{"formula": "amorphous InGaZnO4 cooled from the melt at 3 K/ps", "case": "O atom (neighbours Ga at 1.77 Å (which has 3 O), Zn at 1.96 Å (4 O), In at 2.19 Å (5 O); 3.48 Å from the defect) at an O vacancy (charge +2; the missing O was bonded to 1 Ga and 2 Zn; nearest metals Zn at 2.2 Å, Ga at 2.7 Å, Zn at 2.8 Å, Zn at 3.0 Å and Ga at 3.5 Å)", "xc": "r2SCAN with half a core hole", "remark": "such values missed their lab check; a learned potential made the glass; includes a lasting rearrangement of the glass", "change in oxygen K-edge X-ray absorption onset energy from that of the same atom without the defect [eV]": 0.04, "defect-induced shift of the same atom's O K-edge absorption centroid [eV]": -0.17}
{"formula": "amorphous oxide with a metal composition of In:Ga:Zn = 3:2:1", "case": "O atom (neighbours Ga at 1.86 Å (which has 4 O), Ga at 1.94 Å (5 O), Zn at 2.05 Å (5 O), In at 2.36 Å (6 O); 2.26 Å from the defect) at an O vacancy (charge +2; the missing O was bonded to 1 In, 2 Ga and 1 Zn; nearest metals In at 2.3 Å, Ga at 2.3 Å, Ga at 2.4 Å, Zn at 2.9 Å and Ga at 3.0 Å)", "xc": "r2SCAN with half a core hole", "remark": "such values missed their lab check; a learned potential made the glass", "change in oxygen K-edge X-ray absorption onset energy from that of the same atom without the defect [eV]": -0.57, "defect-induced shift of the same atom's O K-edge absorption centroid [eV]": -0.08}
{"formula": "a-Ga-Zn-O (cation ratio Ga:Zn = 1:2)", "case": "O atom (neighbours Ga at 1.87 Å (which has 4 O), Ga at 1.91 Å (4 O), Ga at 2.01 Å (5 O), Zn at 2.37 Å (4 O); 2.94 Å from the defect) at an O vacancy (charge 0; the missing O was bonded to 1 Ga and 2 Zn; nearest metals Ga at 1.5 Å, Zn at 1.5 Å, Zn at 1.9 Å, Ga at 3.0 Å and Zn at 3.3 Å)", "xc": "LAK with a full core hole on r2SCAN geometries", "remark": "such values missed their lab check; a learned potential made the glass", "change in oxygen K-edge X-ray absorption onset energy from that of the same atom without the defect [eV]": -0.35, "defect-induced shift of the same atom's O K-edge absorption centroid [eV]": -0.01}
{"formula": "a-Ga-Zn-O (cation ratio Ga:Zn = 1:5)", "case": "O atom (neighbours Zn at 1.84 Å (which has 3 O), Zn at 1.89 Å (4 O), Zn at 1.94 Å (4 O); 2.89 Å from the defect) at an O vacancy (charge 0; the missing O was bonded to 1 Ga and 2 Zn; nearest metals Ga at 1.6 Å, Zn at 1.7 Å, Zn at 2.4 Å, Zn at 2.8 Å and Zn at 2.8 Å)", "xc": "r2SCAN with a full core hole", "remark": "such values missed their lab check; a learned potential made the glass", "change in oxygen K-edge X-ray absorption onset energy from that of the same atom without the defect [eV]": -0.37, "defect-induced shift of the same atom's O K-edge absorption centroid [eV]": 0.02}